With PBEsol, we obtain for a (010) film of La₆AgIn₅ (roughly 8 Å in thickness, corresponding to a {110} face of the cubic parent) a calculated band gap of 0.00 eV.

With HISS, we obtain for the (001) surface of LaAl₃O₆ (No. 15) (d_slab = 8.2 Å) a calculated band gap of 5.55 eV.

With HSE06, we obtain for the (100) surface of Ti₃Ru₄Al (No. 139) (d_slab = 6.4 Å) a calculated band gap of 0.00 eV.

With HSE06+D3, we obtain for a sheet of Si₂Te₂I (No. 2) (number of layers: 1) a calculated band gap of 2.17 eV.

Calculations on the (100) surface of LaIr₂GeP (No. 129) (d_slab = 4.1 Å) with HISS+SOC yield a calculated band gap of 0.00 eV.

With optB88-vdW, we obtain for the (010) surface of PdAg₄Sn (No. 12) (d_slab = 4.3 Å) a calculated band gap of 0.00 eV.

With HSEsol, we obtain for AgZn₂AlSe₄ (No. 6) a calculated band gap of 1.01 eV.

Calculations on Y3AlN (Pm-3m) with HSE06 yield a calculated band gap of 0.00 eV.

With HSE06, we obtain for the (010) surface of CdZnO₂ (No. 36) (d_slab = 12.6 Å) a calculated band gap of 1.30 eV.

Calculations on SrCa₅Ir₂O₁₂ (No. 1) with HSE06 (remark: doubtful: the cells may be in different spin or electronic states, so their differences needn't come from the stated change) yield a calculated band gap of 1.92 eV.

With r2SCAN, we obtain for Ru₄NiAl₂Ge₃ (No. 8) a calculated band gap of 0.00 eV.

Calculations on the (0001) surface of In2Te (P-3m1) (11.0 Å film) with PBEsol yield a calculated band gap of 0.00 eV.

Calculations on TaAu₄ (No. 87) with HSE06 yield a calculated band gap of 0.00 eV.

Calculations on TaAl₆ (No. 139) with HSE06 yield a calculated band gap of 0.00 eV.

With PBEsol, we obtain for the (101) surface of Cs₂TeCl₄Br₂ (No. 139) (d_slab = 12.2 Å) a calculated band gap of 2.32 eV.

With PBEsol, we obtain for Pb8Sn2Se3S3Te4 (Amm2) a calculated band gap of 0.00 eV.

Calculations on Y₄Lu₄C₃N (No. 12) with HSE06 yield a calculated band gap of 0.00 eV.

With r2SCAN, we obtain for MgZnGe₂P₄ (No. 82) a calculated band gap of 1.51 eV.

Calculations on NaLiN₆ (No. 10) with B3LYP yield a calculated band gap of 5.48 eV.

Calculations on the (100) surface of CaPbO₃ (No. 62) (d_slab = 5.9 Å) with HISS yield a calculated band gap of 2.84 eV.

With TM, we obtain for the (010) surface of Sc₂ZrCoCu₂Al₃ (No. 38) (d_slab = 5.7 Å) a calculated band gap of 0.00 eV.

Calculations on the (100) surface of LaMn₂SiN (No. 63) (d_slab = 5.7 Å) with HSE06 (remark: not the ground state) yield a calculated band gap of 0.00 eV.

Calculations on the (11-20) surface of Pb₃Sn₂STe₄ (No. 160) (d_slab = 6.7 Å) with vdW-DF2 yield a calculated band gap of 0.51 eV.

Calculations on the (100) surface of Pd₈Al₂Sb (No. 12) (d_slab = 6.6 Å) with BEEF-vdW yield a calculated band gap of 0.00 eV.